{"compound": "W0.75Au0.25", "space_group": "Im-3m, cubic", "system": "disordered solid solution", "method": "r²SCAN", "enthalpy of formation [eV/atom]": 0.35}
{"compound": "Ga2ZnGeN4", "space_group": "I-42m, tetragonal", "system": "point defect Li_Zn", "method": "r2SCAN with HSE06 band edges", "remark": "further charges may be stable", "(0/−) defect level above the top of the valence band [eV]": 0.48, "(0/−) defect level below the bottom of the conduction band [eV]": 2.51}